{"compound": "C18H26K2N2O4S4", "space_group": "P-1", "system": "holes", "method": "HSE06 with spin–orbit coupling", "remark": "The holes are so heavy that they may hop rather than move in bands, which the calculation assumes", "highest power factor over relaxation time (300 K) [×10¹⁰ W/(m K² s)]": 1.9, "highest power factor over relaxation time (600 K) [×10¹⁰ W/(m K² s)]": 1.8, "highest power factor over relaxation time (900 K) [×10¹⁰ W/(m K² s)]": 1.7}
{"compound": "tetragonal SrInAlTe4", "space_group": "P4/nbm", "method": "r2SCAN+rVV10", "remark": "without LO-TO splitting", "highest zone-center phonon [cm-1]": 324}
{"compound": "GaMoO3", "space_group": "C2/c", "system": "at 600 K", "method": "r2SCAN+U", "cubic forces at classical thermal displacements percent of harmonic": 23, "four phonon percent of heat carrying phonons scattering": 18, "tunnelling percent of conductivity": 9}
{"compound": "tetragonal YRh2PtB", "space_group": "P4/mmm", "method": "r²SCAN", "rms displacement along one axis at 0 K (Y) [Å]": 0.037, "rms displacement along one axis at 0 K (Rh) [Å]": 0.036, "rms displacement along one axis at 0 K (Pt) [Å]": 0.032, "rms displacement along one axis at 0 K (B) [Å]": 0.058}